Calculated properties

Ca2Ga2S5 (P-3m1) by BEEF-vdW -> heat of formation -1.37 eV per atom
BeLi2Si (F-43m) by PET-OMat-S (machine-learned potential) -> heat of formation -0.17 eV per atom
MoMgZn2 (P4/mmm) by DFT-HSE06 (remark: doubtful: it includes the strain energy of another functional's geometry) -> heat of formation 0.13 eV per atom
ordered TaAs1.25P0.75 (P1) by optB88-vdW (remark: doubtful: it includes the strain energy of another functional's geometry) -> heat of formation -0.52 eV per atom
MgNaBO3 (P-1) by SevenNet-0 (machine-learned potential) -> heat of formation -2.43 eV per atom
B2CSe (I-42d) by DFT-r2SCAN -> heat of formation 0.02 eV per atom
NbRbS2 (P-6m2) by MACE-MPA-0+D3(BJ) (machine-learned potential) -> heat of formation -1.28 eV per atom
orthorhombic ZnSiN2 by vdW-DF3-opt1 (remark: doubtful: it includes the strain energy of another functional's geometry) -> heat of formation -0.96 eV per atom